{"formula": "H-covered Si(001)-2×1", "case": "reaction SiHCl3(g) + H* → SiHCl2* + HCl(g) (exchange with a surface group; the two bonds swap partners) at a surface Si atom, slab model with a 2.36 nm² lateral cell", "xc": "r²SCAN+rVV10", "zero-point correction to the activation barrier (from the adsorbed state) [eV]": -0.08, "zero-point correction to the transition-state energy (relative to the separated reactants) [eV]": -0.06, "zero-point correction to the adsorption energy before reaction [eV]": 0.01, "zero-point correction to the reaction energy (from the separated reactants to the separated products) [eV]": -0.05}